Simulation summary

r2SCAN with HSE06 band edges predicts that the argon interstitial (Ar_i) in Si (Δμi = 0 for all elements, relative to the elemental phases) (remark: a lower state may be missing; not checked against measurements) has a formation energy with Fermi level in mid gap of 6.60 eV and a most stable charge with Fermi level in mid gap of 0.00 e.

CCSD(T)//ωB97X-D3(BJ) predicts that the gas-phase dissociative electron attachment e⁻ + SiCl3Br → SiCl3 + Br⁻ (remark: not checked against measurements) has a thermochemical threshold energy at 0 K of 0.65 eV.

HSE06 on r2SCAN+rVV10 geometries gives Mg-doped wurtzite ZnO with Mg on 16.7% of cation sites ((0001) film, +2% biaxial strain, Zn40Mg8O48 SQS cell, homogeneous polarization switching via the h-BN-like structure) (remark: not checked against measurements) a switching barrier of 163.9 meV per formula unit.

r2SCAN on HSE06 geometries gives C on O's site next to C on O's site in beta-Ga2O3 (space group C2/m) (charge -1, spin 1/2, on the O site with 3 Ga at a mean 1.87 Å and the O site with 3 Ga at a mean 1.87 Å, about C2h symmetry, nucleus: O with 3 Ga at 1.83 to 1.95 Å, 3.13 Å from the atom with the most spin, mean of 4 alike) (remark: in a test radical the isotropic part was over 25% off the all-electron value) an isotropic ¹⁷O hyperfine coupling a of -13.9 MHz and an axial ¹⁷O hyperfine coupling b (A∥ = a + 2b) of -3.41 MHz.